Computed values

formula & case & functional & remark & Hf 4f7/2 CLS relative to the substrate component [eV] \\
\hline
surface-fluorinated monoclinic HfO2(001) bearing 7.6 bridging fluorine atoms per square nanometer & surface Hf atom (bonded to 4 O and 2 F, and to As of the adsorbate; 1.0 Å below the adsorbate-free surface's top heavy atom) beside intact adsorbed AsH3, coverage 0.95 per nm² & HSE06 ΔSCF on r2SCAN+rVV10 geometries & its lab check passed, but had no case like this; one of several forms of this termination; the surface is metastable, as it has a lower form; less sure for a transition metal in a compound & 0.01 \\